r2SCAN+D3(BJ) gives W₂TaS₄ (space group C2/m) an electronic DOS in a window of about ±0.2 eV centered on the Fermi energy of 0.348 states/eV per atom. GFN1-xTB (tight binding) predicts that B₄P₂AsSb (space group P3m1) has an incompressibility of 151 GPa.